* Heusler TiPd2Al (Fm-3m), (110) surface, 6.6 Å film: r2SCAN+SOC work function Φ 4.21 eV
* CuAg (Cmmm), (0 0 1)-oriented surface, 12.4 Å thin film: TASK work function Φ 3.60 eV
* Ti2Ni3 (Cmcm), (001) surface, 8.5 Å film: PBEsol work function Φ 4.37 eV
* YZn2Ga, (10-10) film, about 7 Å thick (on the ordered crystal's own axes), with La for the outermost Y: SG4 electronic density of states near the Fermi level (within about 0.2 eV) 0.540 states/eV per atom
* ScYN₂ (I4₁/amd), (0 0 1)-oriented surface, 9.3 Å thin film: SevenNet-0 (machine-learned potential) surface formation energy 1.04 J m⁻²
* alpha-lead monoxide (P4/nmm), Ru on the Pb site (Ru_Pb), 1 in every 16 substituted: r2SCAN+rVV10 (remark: doubtful: differences from other cells or methods may come from unequal k-meshes, smearings or other settings) largest local spin magnetic moment μ_spin 1.363 μB
* cubic monocalcium silicate perovskite, Ir on the Si site (Ir_Si), 1 in every 7 substituted: r2SCAN+rVV10 total magnetic moment per cell 1 μB, largest local spin magnetic moment μ_spin 0.481 μB
* A15 IrMo₃, Ga on the Ir site (Ga_Ir), 1 in every 8 substituted: HSE06 electronic density of states near the Fermi level (within about 0.4 eV) 0.823 states/eV per atom
* orthorhombic MgSiN2 (Pna21), Au substituting for Si, 12.5% Au: r2SCAN+D3(BJ) calculated widest DOS gap near the Fermi level E_F 2.436 eV, calculated energy gap between occupied and unoccupied states 0.636 eV [experimental value: undoped MgSiN2 (Pna21): band gap = 5.6 eV (X-ray emission and absorption)]
* B₂NP (Pmc2₁), (1 1 0)-oriented surface, 12.5 Å thin film: PBEsol E_vac − E_VBM 5.09 eV
* AlPd₃Pt₄ (C2/m), Cd on the Al site (Cd_Al), 1 in every 4 substituted: PBEsol ΔE_sub 2.15 eV
* BaIn2Te4 (Cccm): HSE06 calculated widest DOS gap near the Fermi level E_F 1.751 eV, calculated energy gap between occupied and unoccupied states 1.751 eV
* Pd₂Nb (Immm), Zr on the Nb site (Zr_Nb), 1 in every 9 substituted: PBEsol electronic density of states near the Fermi level (within about 0.4 eV) 0.633 states/eV per atom
* InBiSe₃ (Pnma): HSE12s calculated direct gap E_g,dir 2.131 eV
* Rh₂Ti (Pnma), (0 1 0)-oriented surface, 8.2 Å thin film: PBEsol work function Φ 4.55 eV
* Ga₂Zn₂SrBa₂ (R3̄m), (112̄0)-oriented surface, 9.0 Å thin film: PBEsol surface formation energy 0.67 J m⁻²
* stannite HgCu₂GeS₄, (1 0 0)-oriented surface, 5.5 Å thin film: HSE12 calculated electronic band gap 2.03 eV [experimental value: bulk HgCu2GeS4 (high-temperature orthorhombic, Pmn21): band gap = 1.6 eV]
* RhPoBr (C2/m): r2SCAN+rVV10 harmonic mean of the directional hole effective masses 0.782 m_0
* SnInTi₄C₂ (P6̄m2), Mg on the In site (Mg_In), 1 in every 4 substituted: r2SCAN+SOC (remark: doubtful: it includes the strain energy of another functional's geometry) ΔE_sub 0.73 eV
* Co2Au10InSn3 (Cm): PET-OMat-S (machine-learned potential) heat of formation 0.02 eV per atom
* Ni₂Pt₃Fe₄ (C2/m): r2SCAN electronic density of states near the Fermi level (within about 0.4 eV) 0.610 states/eV per atom, electron spin polarization in an energy window around E_F -54.22 %, largest local spin magnetic moment μ_spin 3.130 μB
* ordered CdS₀.₅Te₀.₅ (Cm): PBEsol calculated electronic band gap 0.00 eV
* CdMg₇Ge₄O₁₆ (Cmm2), close dopant pair: PBE0+SOC calculated widest DOS gap near the Fermi level E_F 5.189 eV, calculated energy gap between occupied and unoccupied states 5.189 eV
* Sc2FeAg (P4/mmm), (110) surface, 6.6 Å film: rMS-RPBEl (remark: doubtful) electronic density of states near the Fermi level (within about 0.2 eV) 0.967 states/eV per atom
* Cd₃Mg₂Se₂Te₃ (Imm2), neutral Te vacancy (V_Te) (next to 4 Mg), 30-atom cell, chemical potentials of the pure elements: MS1 (remark: doubtful: it includes the strain energy of another functional's geometry) energy of formation 3.58 eV
* Cu₃Pt₃Ti₂ (R32), (101̄0)-oriented surface, 4.0 Å thin film: HSE06 calculated electronic band gap 0.00 eV
* Ag₂BaSiSTe₃ (P1), Bi on the Te site (Bi_Te) (site 3 of 3), 5.56% Bi-doped: r2SCAN50 total magnetic moment per cell 1 μB, largest local spin magnetic moment μ_spin 0.294 μB
* ScBN2 (C2/m), (001) surface, 4.9 Å film: r2SCAN ⟨d_NN⟩ 1.656 Å, slab thickness between the outermost nuclei 2.867 Å, shortest nearest-neighbor distance 1.427 Å
* FeMnB₂ (Amm2): r2SCAN+rVV10 V/N 8.2 Å3/atom
* AlAgLa₄ (P4/mmm), (1 1 0)-oriented surface, 8.2 Å thin film: PBEsol electronic density of states near the Fermi level (within about 0.2 eV) 1.351 states/eV per atom
* InSc₂Mg (Pmmm), neutral In vacancy (V_In), calculated in a cell of 32 atoms: HSEsol electronic density of states near the Fermi level (within about 0.4 eV) 0.677 states/eV per atom
* uranium oxysulphide (UOS) (P4/nmm): PBEsol unit-cell edge length a 3.740 Å, lattice constant c 6.620 Å, ρ_calc 10.26 g/cc, ⟨d_NN⟩ 2.486 Å, shortest nearest-neighbor distance 2.301 Å [experimental value: a = 3.84, c = 6.68 Å (tetragonal), density = 9.644 g/cm³ (tetragonal)]